Calculated properties

Formula  Symmetry  System  Method  Result  measured
As₆Ga₂Sb₃Sc  P3m1  -  DFT (LDA)  density of states within about 0.4 eV of the Fermi energy 0.346 states/eV per atom  -
CsKMg₄Na₂P₄  I4mm  -  DFT-HSE06  calculated direct band gap 1.940 eV  -
CuFeBr2I2  P1  -  DFT-HSE06  net spin moment 0.00 Bohr magnetons per atom  -
YIr₂Zn₃ intermetallic  P6/mmm  -  PET-OMAD-S (machine-learned potential)  bulk modulus K 146 GPa  -
indium gallium aluminum arsenide InGa₂AlAs₄  I4̄  -  SCAN  volume per atom 24.0 Å³ per atom  -
S₂SeZn₃  P6₃mc  under 8 GPa  DFT-PBEsol  softest optical mode frequency at q = 0 (negative if unstable) 33.92 cm^-1; one-third of the trace of the high-frequency dielectric tensor 6.388; static refractive index n(0) averaged over directions 2.527  -
calcium platinum zinc germanide CaPt₂ZnGe  P4/nmm  at the lattice parameters of CaPt₂ZnSi  r2SCAN-L  density of states within about 0.2 eV of the Fermi energy 0.466 states/eV per atom  -
SbSeBr (antimony selenide bromide)  P6₃mc  -  DSH  calculated E_gap 1.59 eV  SbSeBr (SbSI type, Pnma): band gap = 1.84 eV